r2SCAN gives TiNb4Te4 (space group I4/m) a total magnetic moment per atom of 0.00 μB per atom.